{"compound": "Zn2SiO4 with an amorphous structure", "system": "reaction Si-O + HF → Si-F + H-O of one molecule with one Si-O bond, for cleavage of one typical Si–O bond of length 1.65 Å, Si center bound to 4 O, departing O bound to 1 Si and 2 Zn, angles at O of 117° and 134° to the bond", "method": "transition-state theory on r2SCAN+rVV10", "remark": "not checked against measurements; a learned potential made the glass; other bonds change too; the highest of 3 saddles; includes the molecule's move from another atom, where it may react more easily; no tunnelling or back reaction", "log10 prefactor (s⁻¹, incl. ZPE term, 25 °C)": 11.7, "log10 prefactor (s⁻¹, incl. ZPE term, 400 °C)": 12.3, "log10 prefactor (s⁻¹, incl. ZPE term, 900 °C)": 12.6}
{"compound": "amorphous SiO2 network averaging 1/6 OH group per Si atom (model stoichiometry Si36O75H6)", "system": "reaction Si-OH + H2 → Si-H + H2O of one molecule with one Si-OH bond, one 1.6 Å bond screened for low product energy, nearest neighbours 4 O for the attacked Si and 1 H plus 1 Si for the leaving O, whose bond angle is 118°", "method": "transition-state theory on r2SCAN+rVV10", "remark": "not checked against measurements; the glass is a bond-switching model; the highest of 2 saddles; no tunnelling or back reaction", "log10 prefactor (s⁻¹, incl. ZPE term, 25 °C)": 8.4, "decadic logarithm of the rate coefficient in s⁻¹ for a molecule in the site neighbouring the bond at 400 °C": -10.1, "log10 of the reaction rate per bond in s⁻¹ at 400 °C, in equilibrium with the gas at 1 bar": -12.0, "log10 prefactor (s⁻¹, incl. ZPE term, 400 °C)": 8.5, "decadic logarithm of the rate coefficient in s⁻¹ for a molecule in the site neighbouring the bond at 900 °C": -2.3, "log10 of the reaction rate per bond in s⁻¹ at 900 °C, in equilibrium with the gas at 1 bar": -4.2}
{"compound": "hydrogenated amorphous silicon carbonitride (SiCN:H) with 39% H (modelled as Si36N22C28H54)", "system": "reaction Si-H + H2O → Si-OH + H2 of one molecule with one Si-H bond, at one 1.49 Å bond picked for a low transition state, with the attacked Si bonded to 1 H, 2 N and 1 C, and the leaving H to 1 Si", "method": "transition-state theory on r2SCAN+rVV10", "remark": "not checked against measurements; the glass is a bond-switching model; other bonds change too; rough, as the saddle's unstable mode wasn't resolved; no tunnelling or back reaction", "log10 prefactor (s⁻¹, incl. ZPE term, 900 °C)": 11.0}
{"compound": "porous organosilicate glass (SiCOH) with two methyl groups to three Si (modelled as Si27C18O45H54)", "system": "reaction Si-O + H2O → Si-OH + H-O of one molecule with one Si-O bond, at one 1.63 Å bond picked as typical, with the attacked Si bonded to 3 O and 1 C, and the leaving O to 2 Si at an angle of 134° to the bond", "method": "transition-state theory on r2SCAN+rVV10", "remark": "not checked against measurements; the glass is a bond-switching model; no tunnelling or back reaction", "log10 prefactor (s⁻¹, incl. ZPE term, 900 °C)": 11.5}
{"compound": "amorphous SiN:H network in which H makes up 20% of the atoms (Si44N62H26 cell)", "system": "reaction Si-H + H2 → Si-H + H2 of one molecule with one Si-H bond, one representative 1.47 Å bond, attacked Si coordinated by 1 H and 3 N, leaving H by 1 Si", "method": "transition-state theory on r2SCAN+rVV10", "remark": "not checked against measurements; the glass is a bond-switching model; other bonds change too; no tunnelling or back reaction", "log10 prefactor (s⁻¹, incl. ZPE term, 900 °C)": 11.2}
{"compound": "SiO2 with an amorphous structure", "system": "reaction Si-O + H2S → Si-SH + H-O of one molecule with one Si-O bond, for one 1.64 Å Si–O bond chosen for its low-energy transition state, attacked Si coordinated by 4 O, leaving O by 2 Si, Si–O–Si angle 128°", "method": "transition-state theory on r2SCAN+rVV10", "remark": "not checked against measurements; a learned potential made the glass; no tunnelling or back reaction", "log10 prefactor (s⁻¹, incl. ZPE term, 25 °C)": 13.6, "decadic logarithm of the rate coefficient in s⁻¹ for a molecule in the site neighbouring the bond at 400 °C": 2.3, "log10 of the reaction rate per bond in s⁻¹ at 400 °C, in equilibrium with the gas at 1 bar": -2.6, "log10 prefactor (s⁻¹, incl. ZPE term, 400 °C)": 12.9, "decadic logarithm of the rate coefficient in s⁻¹ for a molecule in the site neighbouring the bond at 900 °C": 6.6, "log10 of the reaction rate per bond in s⁻¹ at 900 °C, in equilibrium with the gas at 1 bar": 0.9}
{"compound": "Si32C16O48H32 model of organosilicate glass (SiCOH) in which one bridge in four is CH2", "system": "reaction Si-C + H2O → Si-OH + H-C of one molecule with one Si-C bond, attack at the Si of one SiO3C1 unit, 1.86 Å bond picked for low saddle-point energy, leaving C attached to 2 H and 2 Si at 110°, 110° and 112° to this bond", "method": "transition-state theory on r2SCAN+rVV10", "remark": "not checked against measurements; the glass is a bond-switching model; no tunnelling or back reaction", "log10 prefactor (s⁻¹, incl. ZPE term, 900 °C)": 11.3}
{"compound": "amorphous hydrogenated silicon-rich nitride (SiN:H) with 13 atomic percent hydrogen (simulation cell Si52N56H16)", "system": "reaction Si-N + NH3 → Si-NH2 + H-N of one molecule with one Si-N bond, at one 1.75 Å bond picked for a low transition state, with the attacked Si bonded to 3 N and 1 Si, and the leaving N to 1 H and 2 Si at angles of 109° and 123° to the bond", "method": "transition-state theory on r2SCAN+rVV10", "remark": "not checked against measurements; the glass is a bond-switching model; the attacked bond doesn't fully break; no tunnelling or back reaction", "log10 prefactor (s⁻¹, incl. ZPE term, 25 °C)": 15.2, "decadic logarithm of the rate coefficient in s⁻¹ for a molecule in the site neighbouring the bond at 400 °C": 4.9, "log10 of the reaction rate per bond in s⁻¹ at 400 °C, in equilibrium with the gas at 1 bar": 2.9, "log10 prefactor (s⁻¹, incl. ZPE term, 400 °C)": 14.0, "decadic logarithm of the rate coefficient in s⁻¹ for a molecule in the site neighbouring the bond at 900 °C": 8.4, "log10 of the reaction rate per bond in s⁻¹ at 900 °C, in equilibrium with the gas at 1 bar": 3.9}
{"compound": "CaMgSi2O6 with an amorphous structure", "system": "reaction Si-O + H2O → Si-OH + H-O of one molecule with one Si-O bond, local geometry of one site picked for a low-energy final state: 1.91 Å bond from the attacked Si (5 O ligands) to the leaving O (bound to 2 Si and 1 Mg, angles to the bond 93° and 138°)", "method": "transition-state theory on r2SCAN+rVV10", "remark": "not checked against measurements; a learned potential made the glass; other bonds change too; the highest of 2 saddles; includes the molecule's move from another atom, where it may react more easily; no tunnelling or back reaction", "log10 prefactor (s⁻¹, incl. ZPE term, 25 °C)": 14.2, "log10 prefactor (s⁻¹, incl. ZPE term, 400 °C)": 13.6, "log10 prefactor (s⁻¹, incl. ZPE term, 900 °C)": 13.4}
{"compound": "amorphous carbon-doped silicon oxide (SiCOH) with a methyl/Si molar ratio of unity (represented by Si22C22O33H66)", "system": "reaction Si-O + HCl → Si-Cl + H-O of one molecule with one Si-O bond, representative scissile bond of 1.61 Å, attacked Si center bearing 3 O and 1 C, departing O 2-fold coordinated by Si with a bond angle of 149°", "method": "transition-state theory on r2SCAN+rVV10", "remark": "not checked against measurements; the glass is a bond-switching model; rough, as the saddle's unstable mode wasn't resolved; no tunnelling or back reaction", "log10 prefactor (s⁻¹, incl. ZPE term, 900 °C)": 11.4}
{"compound": "P2O5-SiO2 glass with an atomic ratio Si:P of 8:1 (model composition Si32P4O74)", "system": "reaction P=O + NH3 → P(NH2)-OH of one molecule with one P=O bond, at one 1.45 Å bond picked as typical, with the attacked P bonded to 4 O, and the double bond's O to 1 P", "method": "transition-state theory on r2SCAN+rVV10", "remark": "not checked against measurements; the glass is a bond-switching model; no tunnelling or back reaction", "log10 prefactor (s⁻¹, incl. ZPE term, 25 °C)": 12.1, "decadic logarithm of the rate coefficient in s⁻¹ for a molecule in the site neighbouring the bond at 400 °C": -2.5, "log10 of the reaction rate per bond in s⁻¹ at 400 °C, in equilibrium with the gas at 1 bar": -5.3, "log10 prefactor (s⁻¹, incl. ZPE term, 400 °C)": 11.2, "decadic logarithm of the rate coefficient in s⁻¹ for a molecule in the site neighbouring the bond at 900 °C": 3.0, "log10 of the reaction rate per bond in s⁻¹ at 900 °C, in equilibrium with the gas at 1 bar": -0.7}
{"compound": "organosilicate glass (SiCOH) with CH3/Si = 1/3 (Si30C10O55H30 model)", "system": "reaction Si-CH3 + HCl → Si-Cl + CH4 of one molecule with one Si-CH3 bond, attack at the Si of one SiO3C1 unit, 1.84 Å bond picked for low saddle-point energy, leaving C attached to 3 H and 1 Si at 111°, 111° and 111° to this bond", "method": "transition-state theory on r2SCAN+rVV10", "remark": "not checked against measurements; the glass is a bond-switching model; no tunnelling or back reaction", "log10 prefactor (s⁻¹, incl. ZPE term, 25 °C)": 12.4, "decadic logarithm of the rate coefficient in s⁻¹ for a molecule in the site neighbouring the bond at 400 °C": -2.2, "log10 of the reaction rate per bond in s⁻¹ at 400 °C, in equilibrium with the gas at 1 bar": -6.0, "log10 prefactor (s⁻¹, incl. ZPE term, 400 °C)": 12.4, "decadic logarithm of the rate coefficient in s⁻¹ for a molecule in the site neighbouring the bond at 900 °C": 4.0, "log10 of the reaction rate per bond in s⁻¹ at 900 °C, in equilibrium with the gas at 1 bar": -0.9}
{"compound": "amorphous Hf2Si2O5N2", "system": "reaction Si-O + HF → Si-F + H-O of one molecule with one Si-O bond, at one 1.59 Å bond picked as typical, with the attacked Si bonded to 2 O and 2 N, and the leaving O to 1 Si and 1 Hf at an angle of 171° to the bond", "method": "transition-state theory on r2SCAN+rVV10", "remark": "not checked against measurements; a learned potential made the glass; other bonds change too; includes the molecule's move from another atom, where it may react more easily; rough, as the saddle's unstable mode wasn't resolved; the attacked bond doesn't fully break; no tunnelling or back reaction", "log10 prefactor (s⁻¹, incl. ZPE term, 25 °C)": 12.4, "log10 prefactor (s⁻¹, incl. ZPE term, 400 °C)": 12.2, "log10 prefactor (s⁻¹, incl. ZPE term, 900 °C)": 12.2}
{"compound": "amorphous Si2N2O", "system": "reaction Si-N + H2 → Si-H + H-N of one molecule with one Si-N bond, at one 1.69 Å bond picked as typical, with the attacked Si bonded to 1 O and 3 N, and the leaving N to 3 Si at angles of 90° and 156° to the bond", "method": "transition-state theory on r2SCAN+rVV10", "remark": "not checked against measurements; a learned potential made the glass; the attacked bond doesn't fully break; no tunnelling or back reaction", "log10 prefactor (s⁻¹, incl. ZPE term, 25 °C)": 12.8, "decadic logarithm of the rate coefficient in s⁻¹ for a molecule in the site neighbouring the bond at 400 °C": -6.2, "log10 of the reaction rate per bond in s⁻¹ at 400 °C, in equilibrium with the gas at 1 bar": -15.0, "log10 prefactor (s⁻¹, incl. ZPE term, 400 °C)": 12.4, "decadic logarithm of the rate coefficient in s⁻¹ for a molecule in the site neighbouring the bond at 900 °C": 1.5, "log10 of the reaction rate per bond in s⁻¹ at 900 °C, in equilibrium with the gas at 1 bar": -5.9}
{"compound": "fluorosilicate glass (SiOF) with 7% F (modelled as Si36F8O68)", "system": "reaction Si-F + HCl → Si-Cl + HF of one molecule with one Si-F bond, at one 1.58 Å bond picked as typical, with the attacked Si bonded to F at 1.58, O at 1.60, O at 1.60 and O at 1.62 Å, and the leaving F to 1 Si", "method": "transition-state theory on r2SCAN+rVV10", "remark": "not checked against measurements; the glass is a bond-switching model; no tunnelling or back reaction", "log10 prefactor (s⁻¹, incl. ZPE term, 25 °C)": 12.0, "decadic logarithm of the rate coefficient in s⁻¹ for a molecule in the site neighbouring the bond at 400 °C": -3.5, "log10 of the reaction rate per bond in s⁻¹ at 400 °C, in equilibrium with the gas at 1 bar": -6.5, "log10 prefactor (s⁻¹, incl. ZPE term, 400 °C)": 11.5, "decadic logarithm of the rate coefficient in s⁻¹ for a molecule in the site neighbouring the bond at 900 °C": 2.7, "log10 of the reaction rate per bond in s⁻¹ at 900 °C, in equilibrium with the gas at 1 bar": -1.3}
{"compound": "BPSG dielectric containing three boron and two phosphorus atoms per 14 silicon atoms (represented by Si28B6P4O75)", "system": "reaction Si-O + H2O → Si-OH + H-O of one molecule with one Si-O bond, for one 1.62 Å Si–O bond chosen for its low-energy transition state, attacked Si coordinated by 4 O, leaving O by 2 Si, Si–O–Si angle 144°", "method": "transition-state theory on r2SCAN+rVV10", "remark": "not checked against measurements; the glass is a bond-switching model; no tunnelling or back reaction", "log10 prefactor (s⁻¹, incl. ZPE term, 900 °C)": 11.4}
{"compound": "HfAl2O5 with an amorphous structure", "system": "reaction Al-O + NH3 → Al-NH2 + H-O of one molecule with one Al-O bond, a single typical 1.85 Å bond between the attacked Al (bound to 5 O) and the leaving O (bound to 3 Al, angles to the bond 100° and 131°)", "method": "transition-state theory on r2SCAN+rVV10", "remark": "not checked against measurements; a learned potential made the glass; other bonds change too; includes the molecule's move from another atom, where it may react more easily; rough, as the saddle's unstable mode wasn't resolved; no tunnelling or back reaction", "log10 prefactor (s⁻¹, incl. ZPE term, 25 °C)": 13.4, "log10 prefactor (s⁻¹, incl. ZPE term, 400 °C)": 13.4, "log10 prefactor (s⁻¹, incl. ZPE term, 900 °C)": 13.4}
{"compound": "amorphous SiC:H dielectric whose H atomic fraction is 42% (represented by Si40C44H60)", "system": "reaction Si-C + H2 → Si-H + H-C of one molecule with one Si-C bond, at one 2.1 Å bond picked for a low product, with the attacked Si bonded to 4 C, and the leaving C to 4 Si at angles of 98°, 109° and 128° to the bond", "method": "transition-state theory on r2SCAN+rVV10", "remark": "not checked against measurements; the glass is a bond-switching model; other bonds change too; no tunnelling or back reaction", "log10 prefactor (s⁻¹, incl. ZPE term, 25 °C)": 12.5, "decadic logarithm of the rate coefficient in s⁻¹ for a molecule in the site neighbouring the bond at 400 °C": 4.2, "log10 of the reaction rate per bond in s⁻¹ at 400 °C, in equilibrium with the gas at 1 bar": -9.3, "log10 prefactor (s⁻¹, incl. ZPE term, 400 °C)": 12.3, "decadic logarithm of the rate coefficient in s⁻¹ for a molecule in the site neighbouring the bond at 900 °C": 7.5, "log10 of the reaction rate per bond in s⁻¹ at 900 °C, in equilibrium with the gas at 1 bar": -2.6}
{"compound": "non-crystalline SiOₓ of composition x = 1.75 (Si40O70 cell)", "system": "reaction Si-O + NH3 → Si-NH2 + H-O of one molecule with one Si-O bond, one representative reaction site, 1.63 Å bond, target Si linked to 3 O and 1 Si, leaving-group O linked to 2 Si at 144° to that bond", "method": "transition-state theory on r2SCAN+rVV10", "remark": "not checked against measurements; the glass is a bond-switching model; no tunnelling or back reaction", "log10 prefactor (s⁻¹, incl. ZPE term, 900 °C)": 11.1}
{"compound": "SiBCN (amorphous, 8 at% H, model formula Si28B24N54C8H10)", "system": "reaction Si-N + H2O → Si-OH + H-N of one molecule with one Si-N bond, at one representative 1.74 Å Si–N bond, attacked Si coordinated by 4 N, leaving N by 1 B and 2 Si at 116° and 121° to that bond", "method": "transition-state theory on r2SCAN+rVV10", "remark": "not checked against measurements; the glass is a bond-switching model; other bonds change too; the attacked bond doesn't fully break; no tunnelling or back reaction", "log10 prefactor (s⁻¹, incl. ZPE term, 25 °C)": 14.8, "log10 prefactor (s⁻¹, incl. ZPE term, 400 °C)": 13.8, "log10 prefactor (s⁻¹, incl. ZPE term, 900 °C)": 13.6}
{"compound": "SrTiO3 with an amorphous structure", "system": "reaction Ti-O + H2O → Ti-OH + H-O of one molecule with one Ti-O bond, attack on Ti with 5 O ligands, at one bond of length 1.8 Å selected for a low TS, leaving O attached to 1 Ti and 3 Sr at 100°, 100° and 106° relative to the bond", "method": "transition-state theory on r2SCAN+rVV10", "remark": "not checked against measurements; a learned potential made the glass; other bonds change too; includes the molecule's move from another atom, where it may react more easily; rough, as the saddle's unstable mode wasn't resolved; the attacked bond doesn't fully break; a higher saddle may lie on the way; no tunnelling or back reaction", "log10 prefactor (s⁻¹, incl. ZPE term, 25 °C)": 13.0, "log10 prefactor (s⁻¹, incl. ZPE term, 400 °C)": 13.2, "log10 prefactor (s⁻¹, incl. ZPE term, 900 °C)": 13.4}
{"compound": "amorphous Ta2O5", "system": "reaction Ta-O + H2 → Ta-H + H-O of one molecule with one Ta-O bond, at one 2.02 Å bond picked as typical, with the attacked Ta bonded to 6 O, and the leaving O to 2 Ta at an angle of 167° to the bond", "method": "transition-state theory on r2SCAN+rVV10", "remark": "not checked against measurements; a learned potential made the glass; reducing the cations instead may be far more favourable; the attacked bond doesn't fully break; a higher saddle may lie on the way; no tunnelling or back reaction", "log10 prefactor (s⁻¹, incl. ZPE term, 25 °C)": 9.5, "log10 prefactor (s⁻¹, incl. ZPE term, 400 °C)": 10.2, "log10 prefactor (s⁻¹, incl. ZPE term, 900 °C)": 10.3}
{"compound": "Y2Si2O7 with an amorphous structure", "system": "reaction Y-O + H2O → Y-OH + H-O of one molecule with one Y-O bond, at one 2.32 Å bond chosen for a low-lying TS, where the attacked Y has 8 O neighbors and the leaving O has 1 Si and 2 Y, at 100° and 163° to the bond", "method": "transition-state theory on r2SCAN+rVV10", "remark": "not checked against measurements; a learned potential made the glass; other bonds change too; the attacked bond doesn't fully break; no tunnelling or back reaction", "log10 prefactor (s⁻¹, incl. ZPE term, 25 °C)": 14.5, "log10 prefactor (s⁻¹, incl. ZPE term, 400 °C)": 13.6, "log10 prefactor (s⁻¹, incl. ZPE term, 900 °C)": 13.3}
{"compound": "a-Si:H with C_H = 10 at.% (simulation cell: H12Si108)", "system": "reaction Si-H + H2O → Si-OH + H2 of one molecule with one Si-H bond, at one 1.5 Å bond picked for a low transition state, with the attacked Si bonded to H at 1.50, Si at 2.32, Si at 2.37 and Si at 2.38 Å, and the leaving H to 1 Si", "method": "transition-state theory on r2SCAN+rVV10", "remark": "not checked against measurements; a learned potential made the glass; other bonds change too; includes the molecule's move from another atom, where it may react more easily; no tunnelling or back reaction", "log10 prefactor (s⁻¹, incl. ZPE term, 25 °C)": 14.0, "decadic logarithm of the rate coefficient in s⁻¹ for a molecule in the site neighbouring the bond at 400 °C": -1.4, "log10 prefactor (s⁻¹, incl. ZPE term, 400 °C)": 13.4, "decadic logarithm of the rate coefficient in s⁻¹ for a molecule in the site neighbouring the bond at 900 °C": 4.7, "log10 prefactor (s⁻¹, incl. ZPE term, 900 °C)": 13.2}
{"compound": "amorphous Si46N32C26H28 (SiCN:H, [H] = 21 at.%)", "system": "reaction Si-N + HF → Si-F + H-N of one molecule with one Si-N bond, attack on Si bonded to 1 H and 3 N, at one 1.77 Å bond chosen for a low-energy TS, the leaving N linking 3 Si with angles of 113° and 116° to that bond", "method": "transition-state theory on r2SCAN+rVV10", "remark": "not checked against measurements; the glass is a bond-switching model; no tunnelling or back reaction", "log10 prefactor (s⁻¹, incl. ZPE term, 25 °C)": 11.5, "log10 prefactor (s⁻¹, incl. ZPE term, 400 °C)": 12.0, "log10 prefactor (s⁻¹, incl. ZPE term, 900 °C)": 12.1}
{"compound": "HfSiO4 with an amorphous structure", "system": "reaction Hf-O + NH3 → Hf-NH2 + H-O of one molecule with one Hf-O bond, single site chosen for a low-energy TS and product: bond length 1.97 Å, Hf under attack bound to 6 O, departing O bound to 2 Hf with a bond angle of 107°", "method": "transition-state theory on r2SCAN+rVV10", "remark": "not checked against measurements; a learned potential made the glass; other bonds change too; includes the molecule's move from another atom, where it may react more easily; the attacked bond doesn't fully break; no tunnelling or back reaction", "log10 prefactor (s⁻¹, incl. ZPE term, 25 °C)": 14.9, "log10 prefactor (s⁻¹, incl. ZPE term, 400 °C)": 13.7, "log10 prefactor (s⁻¹, incl. ZPE term, 900 °C)": 13.4}
{"compound": "GeSe2 with an amorphous structure", "system": "reaction Se-Se + HF → Se-F + H-Se of one molecule with one Se-Se bond, at one 2.31 Å bond picked as typical, with the attacked Se bonded to 1 Se and 1 Ge, and the leaving Se to 1 Se and 1 Ge at an angle of 100° to the bond", "method": "transition-state theory on r2SCAN+rVV10", "remark": "not checked against measurements; a learned potential made the glass; the attacked bond doesn't fully break; no tunnelling or back reaction", "log10 prefactor (s⁻¹, incl. ZPE term, 25 °C)": 13.2, "decadic logarithm of the rate coefficient in s⁻¹ for a molecule in the site neighbouring the bond at 400 °C": -4.0, "log10 of the reaction rate per bond in s⁻¹ at 400 °C, in equilibrium with the gas at 1 bar": -7.1, "log10 prefactor (s⁻¹, incl. ZPE term, 400 °C)": 12.4, "decadic logarithm of the rate coefficient in s⁻¹ for a molecule in the site neighbouring the bond at 900 °C": 2.7, "log10 of the reaction rate per bond in s⁻¹ at 900 °C, in equilibrium with the gas at 1 bar": -1.3}
{"compound": "Si4O5N2 with an amorphous structure", "system": "reaction Si-N + HF → Si-F + H-N of one molecule with one Si-N bond, for one 1.62 Å Si–N bond chosen for its low-energy transition state, attacked Si coordinated by 4 N, leaving N by 2 Si, Si–N–Si angle 142°", "method": "transition-state theory on r2SCAN+rVV10", "remark": "not checked against measurements; a learned potential made the glass; the attacked bond doesn't fully break; no tunnelling or back reaction", "log10 prefactor (s⁻¹, incl. ZPE term, 900 °C)": 12.7}
{"compound": "hydrogenated amorphous carbon with 36 atomic percent hydrogen (simulated as C96H54)", "system": "reaction C=C + H2O → C(OH)-CH of one molecule with one C=C bond, at one 1.37 Å bond picked for a low product, with the attacked C bonded to 1 H and 2 C, and the double bond's other C to 3 C at angles of 108° and 127° to the bond", "method": "transition-state theory on r2SCAN+rVV10", "remark": "not checked against measurements; the glass is a bond-switching model; no tunnelling or back reaction", "log10 prefactor (s⁻¹, incl. ZPE term, 25 °C)": 10.7, "decadic logarithm of the rate coefficient in s⁻¹ for a molecule in the site neighbouring the bond at 400 °C": -10.5, "log10 of the reaction rate per bond in s⁻¹ at 400 °C, in equilibrium with the gas at 1 bar": -12.7, "log10 prefactor (s⁻¹, incl. ZPE term, 400 °C)": 9.7, "decadic logarithm of the rate coefficient in s⁻¹ for a molecule in the site neighbouring the bond at 900 °C": -2.3, "log10 of the reaction rate per bond in s⁻¹ at 900 °C, in equilibrium with the gas at 1 bar": -5.3}
{"compound": "SiOCN (amorphous, 11 at% H, model formula Si40O40N18C10H14)", "system": "reaction Si-C + H2 → Si-H + H-C of one molecule with one Si-C bond, at one 1.99 Å bond picked for a low transition state, with the attacked Si bonded to 2 O, 1 N and 1 C, and the leaving C to 4 Si at angles of 101°, 109° and 119° to the bond", "method": "transition-state theory on r2SCAN+rVV10", "remark": "not checked against measurements; the glass is a bond-switching model; other bonds change too; no tunnelling or back reaction", "log10 prefactor (s⁻¹, incl. ZPE term, 25 °C)": 8.7, "decadic logarithm of the rate coefficient in s⁻¹ for a molecule in the site neighbouring the bond at 400 °C": -6.2, "log10 of the reaction rate per bond in s⁻¹ at 400 °C, in equilibrium with the gas at 1 bar": -8.9, "log10 prefactor (s⁻¹, incl. ZPE term, 400 °C)": 9.3, "decadic logarithm of the rate coefficient in s⁻¹ for a molecule in the site neighbouring the bond at 900 °C": 0.4, "log10 of the reaction rate per bond in s⁻¹ at 900 °C, in equilibrium with the gas at 1 bar": -2.4}
{"compound": "amorphous As2Se3", "system": "reaction As-As + H2O → As-OH + H-As of one molecule with one As-As bond, at one 2.55 Å bond picked as typical, with the attacked As bonded to 2 Se and 1 As, and the leaving As to 2 Se and 1 As at angles of 101° and 103° to the bond", "method": "transition-state theory on r2SCAN+rVV10", "remark": "not checked against measurements; a learned potential made the glass; the attacked bond doesn't fully break; no tunnelling or back reaction", "log10 prefactor (s⁻¹, incl. ZPE term, 900 °C)": 12.4}
{"compound": "amorphous SiOₓ with x = 1.5 (modelled as Si44O66)", "system": "reaction Si-Si + NH3 → Si-NH2 + H-Si of one molecule with one Si-Si bond, at one 2.34 Å bond picked as typical, with the attacked Si bonded to 2 O and 2 Si, and the leaving Si to 4 Si at angles of 96°, 97° and 104° to the bond", "method": "transition-state theory on r2SCAN+rVV10", "remark": "not checked against measurements; the glass is a bond-switching model; other bonds change too; the highest of 2 saddles; includes the molecule's move from another atom, where it may react more easily; no tunnelling or back reaction", "log10 prefactor (s⁻¹, incl. ZPE term, 25 °C)": 13.0, "decadic logarithm of the rate coefficient in s⁻¹ for a molecule in the site neighbouring the bond at 400 °C": -11.3, "log10 prefactor (s⁻¹, incl. ZPE term, 400 °C)": 12.7, "decadic logarithm of the rate coefficient in s⁻¹ for a molecule in the site neighbouring the bond at 900 °C": -1.2, "log10 prefactor (s⁻¹, incl. ZPE term, 900 °C)": 12.6}